| Crystal | Space group | Case | Theory | Remark | Result |
|---|---|---|---|---|---|
| MgMnO2 | C2/m | - | SOGGA11 | - | largest spin moment on one atom 4.408 μB |
| La5As4Bi | R-3m | (11-20) surface, 4.4 Å film | DFT-PBEsol | - | surface energy 1.0 J/m2 |
| La4PoTe3 | Pm-3m | - | LDA+SOC | - | density of states within about 0.4 eV of the Fermi level 0.795 states/eV per atom |
| trigonal Al$_6$Cu$_2$Mo | P-3m1, No. 164 | neutral Cu on the Mo site ($\mathrm{Cu_{Mo}}$), calculated in a cell of 36 atoms | mBEEF | - | density of states within about 0.4 eV of the Fermi level 0.365 states/eV per atom |
| In2AlNP2 | Imm2 | - | DFT-PBEsol | - | shear modulus (Hill average) 39.02 GPa; Young's modulus (Hill average) 102.4 GPa; Poisson's ratio (Hill average) 0.313; Vickers hardness (empirical estimate) 5.892 GPa; longitudinal speed of sound in a polycrystal 5.514 km/s; transverse speed of sound in a polycrystal 2.879 km/s |
| Cr$_2$W | - | (001) surface slab, thickness: approx. 13 Å | MS1 | doubtful | calculated band gap 0.0 eV |
| monoclinic ZnMgGeO$_4$ | Cm, No. 8 | - | SevenNet-0+D3(BJ) (machine-learned potential) | - | formation energy -1.9 eV/atom |
| tetragonal AlZnY$_2$ | P4/mmm, No. 123 | neutral Y vacancy ($\mathrm{V_{Y}}$), calculated in a cell of 32 atoms | DFT (r2SCAN) | - | mean outward shift of the defect site's first shell of neighbours -0.072 Å; largest shift of a host atom 0.491 Å |